Computed values

* W2Cr3Si (space group R-3m, #166): r2SCAN meta-GGA interband ε2 (3 eV) 22, interband ε2 (5 eV) 15